Simulation summary

Task: estimate the LDA on r²SCAN+rVV10 geometries result for a free-standing (001) film of 6 cation layers cut from tetragonal (P42/nmc) ZrO2 (indexed on a 3.6 × 3.6 × 5.2 Å cell, with 2 HCl taken up on each face per 26 Å² cell) (remark: not checked against measurements; sensitive to the arrangement of H).
Answer: magnitude of the vacuum-level step across the film 0.00 eV

Q: What does r²SCAN on r²SCAN+rVV10 geometries give for a nonpolar o-phase (Pbcn) HfO2 (100) film with 6 layers of metal ions and vacuum on both sides (top and bottom surfaces each with 2 H2O added per 30 Å², Miller indices of the 4.9 × 5.7 × 5.2 Å cell) (remark: not checked against measurements; sensitive to the arrangement of H)?
A: The magnitude of the vacuum-level step across the film is 0.00 eV.